Computed values

r²SCAN+rVV10//rev-vdW-DF2 gives the reaction 3/2 [RhCl(CO)2]2(g) + 11/2 SiH4(g) → Rh3Si4(s) + 3/2 SiCl2(g) + 6 CO(g) + 11 H2(g) (remark: this method missed its lab check, putting depositions too far uphill) an electronic energy of reaction of -0.51 eV, a Δ_rG at 200 °C, p_i = 1 bar for every gas of -7.97 eV, a Δ_rG at 300 °C, p_i = 1 bar for every gas of -9.36 eV and a Δ_rG at 400 °C, p_i = 1 bar for every gas of -10.77 eV.
rev-vdW-DF2 gives the reaction Ni(Me-amd)2(g) + SiH2I2(g) → NiSi(s) + 2 HMe-amd(g) + I2(g) (HMe-amd: N,N'-dimethylacetamidine, Me-amd: N,N'-dimethylacetamidinate) (remark: this method missed its lab check, putting depositions too far uphill) an electronic energy of reaction of -1.20 eV, a Δ_rG at 200 °C, p_i = 1 bar for every gas of -1.62 eV, a Δ_rG at 300 °C, p_i = 1 bar for every gas of -1.74 eV and a Δ_rG at 400 °C, p_i = 1 bar for every gas of -1.85 eV.
RPBE//rev-vdW-DF2 gives the reaction Ru(EtCp)2(g) + 19 H2(g) → Ru(s) + 14 CH4(g) (remark: this method missed its lab check, putting depositions too far uphill) an electronic energy of reaction of -15.99 eV, a Δ_rG at 200 °C, p_i = 1 bar for every gas of -10.72 eV, a Δ_rG at 300 °C, p_i = 1 bar for every gas of -10.19 eV and a Δ_rG at 400 °C, p_i = 1 bar for every gas of -9.59 eV.
r²SCAN+rVV10//rev-vdW-DF2 predicts that the reaction Ir(C2H4)2Cp(g) + 37/4 O2(g) → Ir(s) + C2H4(g) + 7 CO2(g) + 9/2 H2O(g) (remark: this method missed its lab check, putting depositions too far uphill) has an electronic energy of reaction of -39.01 eV, a Δ_rG at 200 °C, p_i = 1 bar for every gas of -40.14 eV, a Δ_rG at 300 °C, p_i = 1 bar for every gas of -40.42 eV and a Δ_rG at 400 °C, p_i = 1 bar for every gas of -40.70 eV.
RPBE//rev-vdW-DF2 predicts that the reaction Mo(PhMe)2(g) + 7 chd(g) → Mo(s) + 28/3 C6H6(g) + 8 H2(g) (chd: 1,3-cyclohexadiene) (remark: this method missed its lab check, putting depositions too far uphill) has an electronic energy of reaction of -2.72 eV, a Δ_rG at 200 °C, p_i = 1 bar for every gas of -9.61 eV, a Δ_rG at 300 °C, p_i = 1 bar for every gas of -10.71 eV and a Δ_rG at 400 °C, p_i = 1 bar for every gas of -11.83 eV.
optB88-vdW//rev-vdW-DF2 gives the reaction WCl5(gas) + 9/4 Si2H6(gas) ⟶ WSi2(solid) + 5/2 SiCl2(gas) + 27/4 H2(gas) (remark: this method missed its lab check, putting depositions too far uphill) an electronic energy of reaction of -0.78 eV, a Δ_rG at 200 °C, p_i = 1 bar for every gas of -4.38 eV, a Δ_rG at 300 °C, p_i = 1 bar for every gas of -5.05 eV and a Δ_rG at 400 °C, p_i = 1 bar for every gas of -5.72 eV.
r²SCAN+rVV10//rev-vdW-DF2 predicts that the reaction 1/2 Al(CH3)3(g) + 1/2 [RhCl3]2(g) → Rh(s) + 1/2 AlCl3(g) + 3/2 CH3Cl(g) (remark: this method missed its lab check, putting depositions too far uphill) has an electronic energy of reaction of -2.87 eV, a Δ_rG at 200 °C, p_i = 1 bar for every gas of -3.27 eV, a Δ_rG at 300 °C, p_i = 1 bar for every gas of -3.36 eV and a Δ_rG at 400 °C, p_i = 1 bar for every gas of -3.44 eV.
r²SCAN+rVV10//rev-vdW-DF2 predicts that the reaction MoCl5(gas) + 13/2 SiH2Cl2(gas) ⟶ MoSi2(solid) + 9/2 SiCl4(gas) + 13/2 H2(gas) (remark: this method missed its lab check, putting depositions too far uphill) has an electronic energy of reaction of -5.21 eV, a Δ_rG at 200 °C, p_i = 1 bar for every gas of -6.38 eV, a Δ_rG at 300 °C, p_i = 1 bar for every gas of -6.57 eV and a Δ_rG at 400 °C, p_i = 1 bar for every gas of -6.77 eV.
r²SCAN+rVV10//rev-vdW-DF2 predicts that TiCl4(g) + 3 SiH3N(CH3)2(g) → TiSi(s) + 3 HN(CH3)2(g) + 2 SiCl2(g) + 3 H2(g) (remark: this method missed its lab check, putting depositions too far uphill) has an electronic energy of reaction of 4.16 eV, a Δ_rG at 200 °C, p_i = 1 bar for every gas of 1.75 eV, a Δ_rG at 300 °C, p_i = 1 bar for every gas of 1.25 eV and a Δ_rG at 400 °C, p_i = 1 bar for every gas of 0.76 eV.
optB88-vdW//rev-vdW-DF2 gives the reaction Ru(EtCp)2(g) + SiH3CH3(g) → RuSi(s) + 2 cyclo[C(CHCH3)CHCHCHCH](g) + 1/7 cyclo[C(CCH2)CHCHCHCH](g) + 25/7 H2(g) (remark: this method missed its lab check, putting depositions too far uphill) an electronic energy of reaction of 2.37 eV, a Δ_rG at 200 °C, p_i = 1 bar for every gas of -0.63 eV, a Δ_rG at 300 °C, p_i = 1 bar for every gas of -1.15 eV and a Δ_rG at 400 °C, p_i = 1 bar for every gas of -1.66 eV.
optB88-vdW//rev-vdW-DF2 gives the reaction Ir(CH2CHCHCH2)Cp(g) → Ir(s) + 25/4 C(s) + 11/4 CH4(g) (remark: this method missed its lab check, putting depositions too far uphill) an electronic energy of reaction of -5.38 eV, a Δ_rG at 200 °C, p_i = 1 bar for every gas of -6.36 eV, a Δ_rG at 300 °C, p_i = 1 bar for every gas of -6.55 eV and a Δ_rG at 400 °C, p_i = 1 bar for every gas of -6.72 eV.
RPBE//rev-vdW-DF2 gives the reaction NiCp2(g) + 2 SiH3N(CH3)2(g) → NiSi2(s) + 2 CpH(g) + 2 HN(CH3)2(g) + H2(g) (remark: this method missed its lab check, putting depositions too far uphill) an electronic energy of reaction of -1.79 eV, a Δ_rG at 200 °C, p_i = 1 bar for every gas of -2.72 eV, a Δ_rG at 300 °C, p_i = 1 bar for every gas of -2.95 eV and a Δ_rG at 400 °C, p_i = 1 bar for every gas of -3.18 eV.